First-principles data

the Zr-Ir-Rh-Ni compound Zr₈Ir₅RhNi₂ (#8) was studied in DFT-HSE06, where its DOS near EF (about ±0.4 eV) equals 0.553 states/eV per atom.
Within rSCAN, Cr3Te4 (R-3) is found to have a DOS near EF (about ±0.4 eV) of 0.565 states/eV per atom.
Within vdW-DF2, the Fe-Mo compound Fe₂Mo (#194) (+0.75% biaxial strain in the (11-20) plane) (remark: doubtful) is found to have a DOS near EF (about ±0.4 eV) of 1.150 states/eV per atom, a spin polarisation of the electronic states near the Fermi level of 12.36 % and a maximum local spin moment of 1.233 μB.
Within DFT-r2SCAN, SrCu2O3 (Pmmn) (-3% uniaxial strain along [001]) is found to have a DOS near EF (about ±0.4 eV) of 0.294 states/eV per atom.
the palladium platinum bismuth oxide PdPtBi₂O₈ (#10) was studied in vdW-DF2, where its DOS near EF (about ±0.4 eV) equals 0.395 states/eV per atom.
In₅AlN₄P₂ (#156) was studied in DFT-PBEsol, where its DOS near EF (about ±0.4 eV) equals 0.103 states/eV per atom.
Hf2RuAl3 (P63/mmc) was studied in WC, where its DOS near EF (about ±0.4 eV) equals 0.752 states/eV per atom.
Zr4Ni5Ag3Sn4 (P-43m) was studied in LDA (VWN), where its DOS near EF (about ±0.4 eV) equals 0.386 states/eV per atom.
Within DFT-PBEsol, Ni2GeS4 (Fd-3m) (-3% biaxial strain in the (001) plane) is found to have a DOS near EF (about ±0.4 eV) of 0.629 states/eV per atom and a mean in-plane stress σ∥ (positive = tensile) of -1.183 GPa.
the tungsten molybdenum oxide WMo₂O₈ (#164) (+3% biaxial strain in the (001) plane) was studied in rev-vdW-DF2, where its DOS near EF (about ±0.4 eV) equals 0.324 states/eV per atom, its total energy per atom referenced to zero strain equals 12.34 meV atom⁻¹ and its mean in-plane stress σ∥ (positive = tensile) equals 4.144 GPa.
Within DFT (LDA), Ta4FeP (P4/mcc) is found to have a DOS near EF (about ±0.4 eV) of 0.847 states/eV per atom.
the Ti-Mo-Fe compound Ti₅MoFe₆ (#71) (+3.6% uniaxial strain along [100]) was studied in DFT-r2SCAN (remark: doubtful), where its DOS near EF (about ±0.4 eV) equals 0.635 states/eV per atom, its spin polarisation of the electronic states near the Fermi level equals 43.71 % and its maximum local spin moment equals 1.275 μB.
the Sr-V-Al compound SrV₂Al₉ (#191) was studied in revTPSS, where its DOS near EF (about ±0.4 eV) equals 0.488 states/eV per atom.
Y₈C₂BiP₃ (#38) was studied in DFT-r2SCAN, where its DOS near EF (about ±0.4 eV) equals 0.654 states/eV per atom.
Within DFT-r2SCAN, IrPdNi₄Ge₄Si₂ (#107) is found to have a DOS near EF (about ±0.4 eV) of 0.451 states/eV per atom.
CrTaN2 (Cm) was studied in DFT-r2SCAN, where its DOS near EF (about ±0.4 eV) equals 0.119 states/eV per atom and its maximum local spin moment equals 2.660 μB.